formula  symmetry  case  theory  result  measured
beryllium nitride (Be3N2)  P63/mmc  -  r2SCAN  shear modulus 189 GPa; Young's modulus 443 GPa  -
LaRh2Ga2  P4/nmm  -  r2SCAN  density 8.53 g/cm³; energy above competing phases 12 meV/atom; cohesive energy 4.98 eV/atom; states at Fermi level 0.46 per eV per atom  -
Ca2TaO4  Pnnm  spin-paired calculation  r2SCAN  density 6.10 g/cm³; cohesive energy 6.47 eV/atom  -
VSi2N4  P63/mmc  double counting: fixed, bands: r2scan, kelvin: 600  r2SCAN+DMFT at 600 K with a fixed double counting  magnetic ions' share of the states at the poorer edge of the gap by DMFT, taken as 0 if there is no gap or a wide band sets it 0.00 %  -
LaIn3O6  Ia-3  -  r2SCAN  volume 14 Å³/atom  -
Cr3PoTe3  Cm  -  r2SCAN  shear modulus 28 GPa; Young's modulus 70 GPa  -
SOD-zinc oxide  -  -  r2SCAN  net moment 0.0 μB/atom  ZnO (P63mc): saturation moment per atom = 0.0045 μB (298 K, defect-induced magnetism, 480 nm thick film, maximum versus thickness; bulk is diamagnetic, SQUID magnetometry)
ZnW2O5  Pbca  -  r2SCAN  density 9.52 g/cm³; energy above competing phases 59 meV/atom; cohesive energy 5.90 eV/atom; states at Fermi level 0.09 per eV per atom  -
GeNbO  P-421m  -  r2SCAN  volume 14 Å³/atom  -
MgHg3O4  R-3m  -  r2SCAN+rVV10  density 9.70 g/cm³; energy above competing phases 161 meV/atom; cohesive energy 2.86 eV/atom  -
CuSnP  Cmcm  -  r2SCAN+rVV10  energy of formation 0.1 eV/atom  -
SbAs  R-3m  -  r2SCAN+D4  volume 28 Å³/atom  -
RuAl2Si  R-3m  -  r2SCAN  energy of formation -0.3 eV/atom  -
CdMn3Se4  Pmma  -  HSE06  mean altermagnetic splitting in HSE06 0.103 eV  -
Bi2O3  P3121  -  r2SCAN  electronic permittivity by r2SCAN 4.91  -
ZrN2O5  P-1  -  r2SCAN+rVV10  volume 15 Å³/atom  -